Computed values

Calculations on RuCoAl [Cmcm] (+1.6% biaxial strain in the (001) plane, other dimensions held) with r²SCAN+rVV10 yield a mean density of states in a window of roughly ±0.2 eV centred on EF of 0.620 states/eV per atom, a spin polarisation of the electronic states near the Fermi level of -45.48 %, a largest single-site spin moment (m_max) of 2.137 Bohr magnetons, an energy relative to the unstrained structure of 8.694 meV per atom and a ⟨σ∥⟩ (tension positive) of 6.596 GPa.